Within PBEsol, the band of the O-H stretch of hydrogen-bonded OH bonded to Si (the higher in wavenumber of 2 such; one mode per cell) at the reacting site before the step O-H* + SiMe3(OEt) → O-SiMe2(OEt)* + CH4 on amorphous SiO2 with a surface OH density of 4.1 nm⁻² (1.5 nm² cell) (remark: not checked against measurements; one small patch, and a learned potential made the glass) is found to have a surface-normal component of the infrared intensity per cell of 12 km/mol.